PtAl4Si (platinum aluminum silicide) [R-3m, No. 166] by PET-OMat-S (machine-learned potential) => enthalpy of formation -0.46 eV/atom
NbPtCu4 intermetallic [F-43m, No. 216], (110) in-plane biaxial strain of +1.6% by PBEsol => softest optical mode frequency at q = 0 (negative if unstable) 90.09 cm-1